Within RPBE ΔSCF on r²SCAN+rVV10 geometries, a surface Mo atom (bonded to 10 Mo, and to 2 C and Mo of the adsorbate; 0.1 Å above the adsorbate-free surface's top heavy atom) beside intact adsorbed Mo(CO)6 on bare Mo(110) (coverage 0.89 per nm²) (remark: its lab check passed, but had no case like this; partly dissociated, with a bond stretched by over 18%) is found to have a Mo 3d5/2 binding energy (referenced to the Fermi level, calibrated to one measured line) of 227.91 eV and a Mo 3d5/2 CLS relative to the substrate component of 0.02 eV.